Calculated properties

| formula | symmetry | case | theory | remark | result | experiment |
|---|---|---|---|---|---|---|
| AgAl8Au6CuLa4 | I-42m | - | r2SCAN | - | electronic density of states near the Fermi level (within about 0.4 eV) 0.486 states/eV per atom; energy of mixing ΔE_mix (reference states: La2Au3AgAl4 and La2Au3CuAl4, both in space group P-4m2) -3.118 meV per atom | - |
| AlIrRuZr | F-43m | neutral vacant zirconium site, relative to the pure elements, supercell of 32 atoms | r2SCAN | - | formation energy E_f 5.35 eV | - |
| Hf3N4Zr2 | C2/m | (110) facet, thickness t = 12.1 Å | PBEsol | - | γ_surf 2.84 J m⁻² | - |
| C4CuSc8 | P-1 | - | r2SCAN | - | electronic density of states near the Fermi level (within about 0.4 eV) 0.718 states/eV per atom | - |
| Sr2TiPbO6 | P21/c | F substituting for O (site 2 of 3), 1 in 24 | r2SCAN | - | a-axis length 5.746 Å; lattice parameter b 5.785 Å; unit-cell edge length c 9.924 Å; average distance from the impurity site to the 2 nearest atoms 2.234 Å; volume change per atom 1.755 % | - |
| NbV4W5 | P4/mmm | (110) facet, thickness t = 4.4 Å | PBEsol | - | work function 4.71 eV | - |
| C3Nb2TaW | R3m | neutral vacant tantalum site, 28-atom simulation cell | HSE06 | - | electronic density of states near the Fermi level (within about 0.4 eV) 0.324 states/eV per atom | - |
| GeLa2Rh3 | R-3m | neutral vacant germanium site, 24-atom simulation cell | HSE06 | - | electronic density of states near the Fermi level (within about 0.4 eV) 0.351 states/eV per atom | - |
| FrI3Zn | Cmc21 | (010) facet, thickness t = 22.1 Å | HSE06 | - | computed energy gap 4.10 eV | - |
| Co3NiSe4S4 | C2/m | - | r2SCAN+rVV10 | - | average bond length from Se to its 3 closest atoms 2.360 Å; average bond length from S to its 3 closest atoms 2.238 Å | - |
| AgBPdPt | R3m | (11-20) facet, thickness t = 9.2 Å | r2SCAN+SOC | - | work function 4.62 eV | - |
| MoSe4Ta | Pmma | - | r2SCAN+rVV10+SOC | - | electronic density of states near the Fermi level (within about 0.4 eV) 0.494 states/eV per atom | - |
| AsB4P2Sb | R3m | - | HISS | - | me* 0.30 m_e | - |
| RuCuGa2 | P4/mmm | (110) surface, 6.6 Å film | TM | - | electronic density of states near the Fermi level (within about 0.2 eV) 0.425 states/eV per atom | - |
| InSn3Ti12 | Pmmm | neutral vacant titanium site (site 4 of 5), 32-atom simulation cell | LDA | - | electronic density of states near the Fermi level (within about 0.4 eV) 1.509 states/eV per atom | - |
| Al6NiRu3 | Amm2 | neutral vacant ruthenium site (next to 9 Al, 1 Ni and 4 Ru), 30-atom simulation cell | r2SCAN | - | mean outward NN displacement Δr around the defect -0.035 Å; displacement d_max of the most displaced host atom 0.205 Å | - |
| MnO2 | Pnnm | neutral lithium at an interstitial site, relative to the pure elements, supercell of 24 atoms | PBEsol | - | formation energy E_f -2.05 eV | - |
| ordered Si0.25Ge0.75C | Cm | - | GFN1-xTB (tight binding) | - | me* 0.68 m_e | - |
| CaNNiP | P4/nmm | (100) facet, thickness t = 9.0 Å | PBEsol | - | work function 3.40 eV | - |
| Ba4SnSi2Ge9 | Cm | - | HSE06 | doubtful: it includes the strain energy of another functional's geometry | energy of mixing ΔE_mix (reference states: Ba4Sn3Ge9 and Ba4Si3Ge9, both in space group Cm) 4.573 meV per atom | - |
| Hf2InN | P63/mmc | Zr substituting for Hf, 1 in 16 | r2SCAN | - | a-axis length 3.234 Å; unit-cell edge length c 14.82 Å; average distance from the impurity site to the 3 nearest atoms 2.291 Å; volume change per atom 0.278 % | - |
| 2H-Te2W | P63/mmc | isolated sheet, 4-layer slab | r2SCAN+rVV10 | - | computed energy gap 1.06 eV | Te2W (1T', 6-layer polytype): band gap = 0.06 eV (quantum spin Hall monolayer on bilayer graphene/6H-SiC, ARPES) |
| Ba5Bi3O | Fmmm | neutral vacant oxygen site, 36-atom simulation cell | vdW-DF2 | - | electronic density of states near the Fermi level (within about 0.4 eV) 0.258 states/eV per atom | - |
| SrCoO2Br | Cmcm | Cl substituting for Br, 1 in 6 | HSE06 | - | total spin magnetic moment of the cell 12 Bohr magnetons; largest local spin magnetic moment μ_spin 1.812 Bohr magnetons | - |